We ran the RPA on formation and cohesion (on r2SCAN's orbitals) on monoclinic zirconium dioxide [P21/c] (remark: from hcp Zr) and found that its RPA formation energy is -3.69 eV atom⁻¹. As measured, ZrO2 (P21/c) has a formation enthalpy of -1100 kJ/mol (monoclinic, 298 K).
When tetragonal CdNaAs [P4/nmm] is calculated with r2SCAN+rVV10, the shear modulus μ is 20 GPa and the Young's modulus is 51 GPa.
When SrAs2O6 [P-31m] is calculated with hybrid DFT (HSE06), the calculated Eg (direct) is 5.87 eV.
When Mn3FeAl4 [P4/mmm] is calculated with PBEsol+DMFT at 600 K with a fixed double counting, the magnetic-ion PDOS normalized to the total DOS at the poorer DMFT gap edge (0 when the gap is absent or determined by a wide band) is 0.00 %.
When a (100)-oriented cubic zinc hexafluorozirconate surface is calculated with DFT (r2SCAN), the ionisation energy is 9.9 eV.
When Zn2TeSe [R3m] is calculated with r2SCAN+rVV10, the calculated electronic band gap is 1.0 eV. In the lab, ZnSe0.5Te0.5 (alloy, F-43m) shows a band gap of 2.12 eV.
When Ruddlesden-Popper Ba2SnO4 [I4/mmm] is calculated with AFQMC on cohesion (against r2SCAN+rVV10), the auxiliary-field quantum Monte Carlo correction to the cohesive energy is -0.23 eV atom⁻¹.
We ran r2SCAN+rVV10 on tetragonal ordered In0.5Al0.5Sb [P-4m2] and found that its atomic volume is 32 Å³/atom.
We ran DFT (r2SCAN) on monoclinic CdAg2SiSe3S [Cm] and found that its ρ is 5.24 g/cc, its energy above the convex hull of competing phases is 33 meV per atom and its crystal binding energy relative to isolated atoms is 3.22 eV atom⁻¹.
We ran hybrid DFT (HSE06) on rhombohedral CuBa2O2Cl [R-3m] and found that its calculated Eg (direct) is 3.88 eV.
When orthorhombic VZr2C3 [Immm] is calculated with DFT (r2SCAN), the ρ is 6.37 g/cc, the energy above the convex hull of competing phases is 173 meV per atom, the crystal binding energy relative to isolated atoms is 7.18 eV atom⁻¹ and the Fermi-level density of states is 0.36 per eV per atom.
We ran DFT (r2SCAN) on Mn3Se2S4 [P21/c] and found that its ρ is 4.22 g/cc, its energy above the convex hull of competing phases is 88 meV per atom and its crystal binding energy relative to isolated atoms is 3.62 eV atom⁻¹.
We ran DFT (r2SCAN) on monoclinic Ga3IrEu2 [Cm] and found that its shear modulus μ is 23.5 GPa and its Young's modulus is 62 GPa.
We ran derived from DFT (r2SCAN) on YPS4 [I41/acd] and found that its energy gap Eg of the r²SCAN calculation used as input to G₀W₀ is 2.54 eV.
We ran DFT (r2SCAN) on cubic Ga12MnY4 [Im-3m] and found that its ρ is 6.57 g/cc, its energy above the convex hull of competing phases is 18 meV per atom, its crystal binding energy relative to isolated atoms is 3.73 eV atom⁻¹ and its Fermi-level density of states is 0.26 per eV per atom.
When double perovskite NbLa2LiO6 is calculated with hybrid DFT (HSE06), the atomic volume is 13 Å³/atom.